Computed values

With r2SCAN ΔSCF, we obtain for the As-vacancy pair (AsSi–VSi) in alpha-quartz silicon(IV) oxide (P3₂21, #154) (charge -3, atom: As with 4 O at 1.61 to 1.75 Å, part of the defect) (remark: such values missed their lab check) a core-hole screening contribution to the As 3d binding-energy shift with respect to substitutional As_Si with charge +1 of 0.00 eV.